diiron silicide (P-3m1) (nonmagnetic calculation) was studied in r²SCAN, where its atomic volume equals 10 A^3/atom. Within PET-OMat-S (machine-learned potential), CaMgCo4 (F-43m) (uniaxial [001] strain of +0.75%) is found to have an atomic volume of 15 A^3/atom. Within PBEsol, Be2Pb2SSe3 (P3m1) is found to have an atomic volume of 24 A^3/atom. Within N12, KInI3 (R-3) is found to have an atomic volume of 45 A^3/atom.